When intermetallic VRh3In2 (P4/mmm, tetragonal) is calculated with DFT (r2SCAN), the plasma energy is 2.80 eV, the rms band velocity at the Fermi level is 3.00 ×10⁵ m/s, the ρλ is 21.0 ×10⁻¹⁶ Ω m², the lowest Drude plasma frequency is 2.21 eV, the maximum plasma frequency is 3.70 eV and the electrical resistivity times electron mean free path (ρ·λ) for transport along the best axis is 14.0 ×10⁻¹⁶ Ω m².
We ran DFT (r2SCAN) on Sr3Au3Ga8 (C2/m) and found that its plasma energy is 3.65 eV, its rms band velocity at the Fermi level is 5.94 ×10⁵ m/s, its ρλ is 23.2 ×10⁻¹⁶ Ω m², its lowest Drude plasma frequency is 3.09 eV, its maximum plasma frequency is 4.49 eV and its electrical resistivity times electron mean free path (ρ·λ) for transport along the best axis is 15.4 ×10⁻¹⁶ Ω m².
We ran DFT (r2SCAN) on Tl3MnCr2S6 (thallium manganese chromium sulfide) (C2/m, monoclinic) and found that its plasma energy is 1.61 eV, its rms band velocity at the Fermi level is 2.75 ×10⁵ m/s, its ρλ is 57.4 ×10⁻¹⁶ Ω m², its lowest Drude plasma frequency is 1.39 eV, its maximum plasma frequency is 1.94 eV and its electrical resistivity times electron mean free path (ρ·λ) for transport along the best axis is 43.8 ×10⁻¹⁶ Ω m².
When intermetallic Mg3Ni4Ga2 (C2/m, monoclinic) is calculated with DFT (r2SCAN), the plasma energy is 4.97 eV, the rms band velocity at the Fermi level is 5.48 ×10⁵ m/s, the ρλ is 11.8 ×10⁻¹⁶ Ω m², the lowest Drude plasma frequency is 3.71 eV, the maximum plasma frequency is 6.42 eV and the electrical resistivity times electron mean free path (ρ·λ) for transport along the best axis is 7.68 ×10⁻¹⁶ Ω m².
When intermetallic Mg12InSn3 (P4/mmm, tetragonal) is calculated with DFT (r2SCAN), the plasma energy is 6.28 eV, the rms band velocity at the Fermi level is 9.97 ×10⁵ m/s, the ρλ is 13.0 ×10⁻¹⁶ Ω m², the lowest Drude plasma frequency is 5.90 eV, the maximum plasma frequency is 6.47 eV and the electrical resistivity times electron mean free path (ρ·λ) for transport along the best axis is 12.2 ×10⁻¹⁶ Ω m².
When LiSc3Ru2 (P4/mmm) is calculated with DFT (r2SCAN), the plasma energy is 4.45 eV, the rms band velocity at the Fermi level is 5.40 ×10⁵ m/s, the ρλ is 14.4 ×10⁻¹⁶ Ω m², the lowest Drude plasma frequency is 3.89 eV, the maximum plasma frequency is 5.40 eV and the electrical resistivity times electron mean free path (ρ·λ) for transport along the best axis is 10.4 ×10⁻¹⁶ Ω m².
When intermetallic CaLaNi2Ga4 (Amm2, orthorhombic) is calculated with DFT (r2SCAN), the plasma energy is 3.82 eV, the rms band velocity at the Fermi level is 4.47 ×10⁵ m/s, the ρλ is 16.0 ×10⁻¹⁶ Ω m², the lowest Drude plasma frequency is 3.28 eV, the maximum plasma frequency is 4.45 eV and the electrical resistivity times electron mean free path (ρ·λ) for transport along the best axis is 12.3 ×10⁻¹⁶ Ω m².
When Sr3RuN3 (P63/m) is calculated with DFT (r2SCAN), the plasma energy is 0.96 eV, the rms band velocity at the Fermi level is 2.03 ×10⁵ m/s, the ρλ is 121 ×10⁻¹⁶ Ω m², the lowest Drude plasma frequency is 0.59 eV, the maximum plasma frequency is 1.44 eV and the electrical resistivity times electron mean free path (ρ·λ) for transport along the best axis is 53.6 ×10⁻¹⁶ Ω m².
When intermetallic Ca2Pd15Ag2 (R-3m, rhombohedral) is calculated with DFT (r2SCAN), the plasma energy is 3.12 eV, the rms band velocity at the Fermi level is 2.50 ×10⁵ m/s, the ρλ is 15.3 ×10⁻¹⁶ Ω m², the lowest Drude plasma frequency is 3.00 eV, the maximum plasma frequency is 3.18 eV and the electrical resistivity times electron mean free path (ρ·λ) for transport along the best axis is 15.0 ×10⁻¹⁶ Ω m².
We ran DFT (r2SCAN) on Zr2Co3 (Fdd2) and found that its plasma energy is 1.30 eV, its rms band velocity at the Fermi level is 1.09 ×10⁵ m/s, its ρλ is 33.9 ×10⁻¹⁶ Ω m², its lowest Drude plasma frequency is 1.16 eV, its maximum plasma frequency is 1.42 eV and its electrical resistivity times electron mean free path (ρ·λ) for transport along the best axis is 29.6 ×10⁻¹⁶ Ω m².
When MnPtSi (P-6m2) is calculated with DFT (r2SCAN), the plasma energy is 5.69 eV, the rms band velocity at the Fermi level is 6.96 ×10⁵ m/s, the ρλ is 11.8 ×10⁻¹⁶ Ω m², the lowest Drude plasma frequency is 5.43 eV, the maximum plasma frequency is 6.17 eV and the electrical resistivity times electron mean free path (ρ·λ) for transport along the best axis is 8.77 ×10⁻¹⁶ Ω m².
We ran DFT (r2SCAN) on NdPdSb (neodymium palladium antimonide) (P6_3/mmc, hexagonal) and found that its plasma energy is 1.78 eV, its rms band velocity at the Fermi level is 2.71 ×10⁵ m/s, its ρλ is 61.6 ×10⁻¹⁶ Ω m², its lowest Drude plasma frequency is 1.19 eV, its maximum plasma frequency is 2.01 eV and its electrical resistivity times electron mean free path (ρ·λ) for transport along the best axis is 53.0 ×10⁻¹⁶ Ω m².